Computed values

Calculations on BeMg2CdTe4 [P-42m] with HSE06 hybrid DFT (remark: doubtful: it includes the strain energy of another functional's geometry) yield a mixing energy relative to BeCd3Te4 and BeMg3Te4 in the P-43m structure of -0.403 meV atom⁻¹.